Simulation summary

Li2Pd2B [P4/mbm]
functional: r²SCAN
ΔE_f: -0.39 eV/atom

Rb3Ac2AuS4 [P21/m]
functional: r²SCAN
magnetic moment per atom: 0.00 μB per atom

Sc3Ag2Zn2 [Immm], (103) surface
functional: r²SCAN
specific surface energy: 1.25 J m-2

RhTa7Nb7ReO40 [Cm]
functional: r2SCANh
ΔE_f: -2.71 eV/atom

VSn3 [P42/mnm]
functional: r²SCAN
magnetic moment per atom: 0.00 μB per atom

MgBeGeO4 [Pnma], (010) surface
functional: r²SCAN
specific surface energy: 1.48 J m-2

W2Pt2C [P-3m1]
functional: r²SCAN
computed band gap: 0.00 eV

TaNb4S4 [I4/m], (110) surface
functional: GGA-PBEsol
WF: 3.51 eV

Hf2Ni2Pd3Pt [Cm], (001) surface, slab: large
functional: RPBE
DFT (RPBE) adsorption energy for H*: -0.57 eV
CO adsorption energy using the revised PBE functional of Hammer, Hansen and Nørskov: -1.14 eV
RPBE-calculated ΔE_ads(H) − ΔE_ads(CO): 0.58 eV

Os2VGe [Fm-3m], (221) surface
functional: r2SCAN+rVV10
specific surface energy: 2.46 J m-2

KBiTeS [P21/c]
functional: r2SCAN+rVV10
compression modulus: 28 GPa

SnIrI5 [P21]
functional: r²SCAN
volume per atom: 42.5 A^3/atom